Simulation summary

AlBN2 [#115], (001) biaxial strain, ε = -3.6%
functional: DFT (LDA)
electron effective mass: 0.50 m_e

MgO [Fm-3m], -1.6% biaxial strain in the (001) plane
functional: DFT (PBE)
hole mass (harmonic mean over directions): 0.964 m_e
energy relative to the unstrained cell: 5.146 meV/atom
mean in-plane stress, positive in tension: -5.444 GPa

AgAl2Co [#123], +2% [001] uniaxial strain
functional: MACE-MPA-0 (machine-learned potential)
remark: without LO-TO splitting
highest zone-center phonon: 332 cm-1

AgAl2Ti [#160]
functional: DFT (PBEsol)
density of states within about 0.2 eV of the Fermi level: 0.676 states/eV per atom
mean Fermi velocity: 2.923 10⁵ m/s

Al3Te4 [Fd-3m], on the lattice of In3Te4
functional: PET-MAD-S 1.6 (machine-learned potential)
lowest optical phonon at the zone centre (negative if imaginary): 61.86 cm⁻¹

AlN6Sc5 [#12], +0.5% [100] uniaxial strain
functional: DFT (PBE)
longest distance from Sc to its first shell of neighbours: 2.317 Å
mean transverse strain: -0.107 %

Fe3AlGe [Pm-3m]
functional: DFT (PBEsol)
magnetic moment: 1.1 μB/atom

Sn5Si9 [Imm2]
functional: MACE-MPA-0 (machine-learned potential)
bulk modulus: 70 GPa

CoMn [#166]
functional: revPBE
remark: doubtful
volume: 11 Å³/atom

Ce2O6ScY [#156], at a pressure of 8 GPa
functional: DFT (PBEsol)
volume: 13 Å³/atom

Cd3Se2Te [#156], shear strain of +3.6% between the [1-100] and [11-20] directions
functional: PET-MAD-S 1.6 (machine-learned potential)
energy relative to the unstrained cell: 1.967 meV/atom
shear stress: 0.584 GPa

Zn2SeTe [P-4m2]
functional: DFT (PBEsol)
volume: 25 Å³/atom

MoSiC2 [P63mc], -1% uniaxial strain along [0001]
functional: DFT (PBEsol)
density of states within about 0.2 eV of the Fermi level: 0.443 states/eV per atom
energy relative to the unstrained cell: 1.507 meV/atom
uniaxial stress, positive in tension: -3.769 GPa

Ru2Si [P63/mmc], at 3 GPa
functional: DFT (PBE)
magnetic moment: 0.2 μB/atom

AlGa2InO6 [#8], (001) biaxial strain, ε = +1.6%
functional: DFT (PBEsol)
remark: doubtful
hole mass (harmonic mean over directions): 1.758 m_e

AlSiTi3 [#221]
functional: DFT (LDA)
density of states within about 0.2 eV of the Fermi level: 0.850 states/eV per atom

Y2ScAlO6 [P-6m2]
functional: AM05
formation energy: -3.5 eV/atom

beta-MoSi2 [#180], +1.6% [1-100] uniaxial strain
functional: DFT (PBEsol)
lowest optical phonon at the zone centre (negative if imaginary): 192.1 cm⁻¹

C11b PdTi2
functional: MS2
density of states within about 0.2 eV of the Fermi level: 0.616 states/eV per atom
mean Fermi velocity: 4.343 10⁵ m/s

Be12Pt [I4/mmm], +1.5% uniaxial strain along [001]
functional: DFT (PBE)
mean transverse strain: -0.140 %

Al2BiLaO6 [#146]
functional: PET-OMat-S (machine-learned potential)
shear modulus (Hill average): 95.09 GPa
Young's modulus (Hill average): 237.1 GPa
elastic constant C11: 314.5 GPa
elastic constant C12: 113.0 GPa
elastic constant C13: 62.84 GPa
elastic constant C33: 301.7 GPa

HfSe2Te2V, isolated sheet
functional: DFT (PBE)
remark: doubtful
work function: 5.2 eV

MgMn9O16Zn2 [#5]
functional: PBE+U
formation energy: -2.1 eV/atom

BaBi4CaMn2 [#99]
functional: SevenNet-l3i5 (machine-learned potential)
remark: not the ground state; without LO-TO splitting
highest zone-center phonon: 128 cm-1

AlLa2O6Ru [#123], at a pressure of 12 GPa
functional: DFT (PBEsol)
volume: 11 Å³/atom

ordered VS1.5Se0.5, isolated sheet, under an in-plane biaxial strain of +2%
functional: HSEsol
remark: doubtful: this k-mesh is coarse for a metal
ionization potential: 6.5 eV

MoN [#194]
functional: RPBE
density of states at the Fermi level: 0.364 states/eV per atom

fluorite-type NiSi2, shear strain of +1.5% between the [001] and [110] directions
functional: DFT (PBE)
remark: without LO-TO splitting
highest zone-center phonon: 318 cm-1

1T-CrS2, +2.4% [1-100] uniaxial strain
functional: rev-vdW-DF2
density of states within about 0.2 eV of the Fermi level: 0.671 states/eV per atom
mean Fermi velocity: 2.676 10⁵ m/s
spin polarisation near the Fermi level: 85.07 %
largest spin moment on one atom: 2.321 μB
energy relative to the unstrained cell: 3.218 meV/atom
uniaxial stress, positive in tension: 2.454 GPa

InAlO3 [R-3c]
functional: DFT (PBE)
electron effective mass: 0.28 m_e

B12SiSr [#123]
functional: DFT (PBEsol)
volume: 10 Å³/atom

TiSi3O8 [C2/m]
functional: DFT (r2SCAN)
theoretical band gap: 2.2 eV